Simulation summary

* Ba2ZnGaPO3 (P4/nmm): HSE06+D3 atomic volume 16.2 Å3/atom
* Sc$_3$Pb$_2$N$_2$ (#164): r2SCAN+rVV10 atomic volume 17.4 Å3/atom
* Ni$_{16}$CuGa$_{15}$ (#225): DFT-r2SCAN atomic volume 11.8 Å3/atom
* Ca$_7$Zn$_8$PdO$_{16}$ (#31): r2SCANh atomic volume 11.9 Å3/atom
* InSbO$_4$ (indium antimonate) (#14): DFT-r2SCAN atomic volume 12.2 Å3/atom
* Na$_2$Sr$_3$LaCuZn$_4$Si$_5$ (#186): r2SCAN+rVV10 atomic volume 22.3 Å3/atom
* Cu2HgSnTe4 (Pnma): r2SCAN+rVV10 atomic volume 30.2 Å3/atom
* TiIrO$_4$ (#65): DFT-r2SCAN atomic volume 10.6 Å3/atom